Computed values

C₄H₁₀F₄GeS₂ (space group No. 14), at 3 GPa
functional: MS0
remark: doubtful
average electron effective mass: 2.80 m0

potassium scandium ruthenium oxide (KScRu₂O₆) (space group No. 123), at 6 GPa
functional: MACE-MPA-0 (machine-learned potential)
atomic volume: 12 Å³/atom